Simulation summary

formula; system; method; remark; result
low-density amorphous InGaZnO₄ (5.53 g/cm³); "O atom (of a hydroxyl; neighbours Zn at 2.05 Å (which has 4 O), In at 2.16 Å (6 O), In at 2.57 Å (6 O); H at 0.968 Å; 0.97 Å from the defect) at interstitial H (charge +1; as a hydroxyl; nearest metals Zn at 2.4 Å, In at 2.6 Å, In at 2.7 Å, Ga at 2.9 Å and In at 3.4 Å)"; r2SCAN ΔSCF; "a learned potential made the glass; includes a lasting rearrangement of the glass; without the cell's charged background, about 0.2 eV higher per unit of positive charge"; O 1s core-level shift (CLS) from the mean O binding energy in the pristine film 1.05 eV
α-cristobalite SiO₂(101) surface with a coverage of 4.9 F/nm²; "etch step (*O)SiF3 + HF(g) + NH3(g) → *OH + NH3(g) + SiF4(g) (HF breaking the last Si-O back bond, with NH3 as the proton's relay; once the site has reacted with 2 HF), 1.63 nm² surface cell"; r2SCAN+rVV10; the saddle covers only a later part of the step; dipole change Δμ per cell along the outward surface normal (TS minus starting surface) 0.33 e Å